DFT results

Zn$_2$Pb$_2$SSe$_2$Te [No. 38] was studied in HSE06, where its density equals 5.876 g/cm³, its mean distance to the nearest neighbour equals 2.595 Å, its lattice constant a equals 4.291 Å, its lattice constant b equals 8.485 Å, its lattice constant c equals 13.39 Å and its mean distance from the Pb site to its 4 nearest neighbours equals 2.961 Å.
C$_{26}$H$_{10}$N$_4$Se$_4$ [No. 2] was studied in r²SCAN+D3(BJ), where its density equals 2.143 g/cm³, its mean distance to the nearest neighbour equals 1.253 Å, its lattice constant a equals 7.615 Å, its lattice constant b equals 7.797 Å, its lattice constant c equals 9.417 Å and its mean distance from the Se site to its 2 nearest neighbours equals 1.879 Å.
In the lab, AlSb (cubic, F-43m) shows a density of 4.26 g/cm³ (298 K). aluminium antimonide [No. 63] was studied in PBEsol, where its density equals 5.373 g/cm³, its mean distance to the nearest neighbour equals 2.804 Å, its lattice constant a equals 5.609 Å, its lattice constant b equals 6.316 Å, its lattice constant c equals 5.189 Å and its shortest distance from Al to another atom equals 2.804 Å.
Within r2SCAN, La3Cu3Sb4 [I-43d] (+1.5% biaxial strain in the (110) plane) is found to have a density of 7.361 g/cm³, a mean distance to the nearest neighbour of 2.820 Å, a shortest distance from Cu to its first shell of neighbours of 2.716 Å, a longest distance from Cu to its first shell of neighbours of 3.063 Å and a strain normal to the (110) plane of -0.852 %.